First-principles data

As2Se3, S substituting for Se (3-fold site) in a sheet, 1 in 27; r2SCAN+D3(BJ)-ATM; substitution energy E_sub 0.00 eV
Hf2RhAl3 in R-3m, gold replacing rhodium, 1/4 substitution; PBEsol; substitution energy E_sub 0.70 eV
TiAg3Zn12 in P4/mmm, gold replacing silver (site 1 of 2), 1/6 substitution; SG4 (remark: doubtful: it includes the strain energy of another functional's geometry); substitution energy E_sub -0.40 eV
AgInHfS4 in Imma, cadmium replacing indium, 1/4 substitution; vdW-DF2; substitution energy E_sub 0.74 eV
IrPt4Pd3 in C2/m, zinc replacing palladium (next to 4 Pd and 8 Pt), 1/12 substitution; r2SCAN; substitution energy E_sub -1.35 eV
Ca5SbP2 in Fmmm, S substituting for P, 1 in 8; r2SCAN; substitution energy E_sub -1.23 eV
wolframite-type MgWO4 in P2/c, Y substituting for W, 1 in 8; r2SCAN (remark: doubtful: two programs disagree under PBEsol); substitution energy E_sub 4.35 eV
Hf3ZrO8 in I-42m, scandium replacing zirconium, 1/5 substitution; optB86b-vdW (remark: doubtful: it includes the strain energy of another functional's geometry); substitution energy E_sub 2.59 eV
TaVAl6 in P4/mmm, Zr substituting for Ta, 1 in 4; HSE06 (remark: doubtful: it includes the strain energy of another functional's geometry); substitution energy E_sub -0.28 eV
ZrSn2S6 in P-31m, nitrogen replacing sulfur, 1/18 substitution; LDA (remark: doubtful: it includes the strain energy of another functional's geometry); substitution energy E_sub 1.90 eV
Pt5Al in C2/m, Cu substituting for Pt (site 2 of 3), 1 in 30; r2SCAN; substitution energy E_sub -0.05 eV
La2Ir4AsP3 in P-4m2, Ge substituting for As, 1 in 4; PET-MAD-S 1.6 (machine-learned potential); substitution energy E_sub 0.09 eV